Simulation summary

crystal & space group & theory & remark & energy of mixing from RbAlHf2O6 and RbAlHf2S6 in the P4/mmm structure [meV/atom] \\
\hline
RbAlHf2SO5 & Pmmm, #47 & DFT (PBE) & doubtful: the cell and its end members may not have kept one structure & 138.0 \\
RbAlHf2S5O & Amm2 & DFT-LDA & doubtful: the cell and its end members may not have kept one structure & -55.18 \\